First-principles data

AlN, substitutional arsenic impurity at the nitrogen site, charge q = +2, electron spin 1, symmetry ≈ Cs by HSE06 → net spin on all the Al atoms 0.26 electrons, net spin on all the As atoms 0.97 electrons, net spin on all the N atoms 0.77 electrons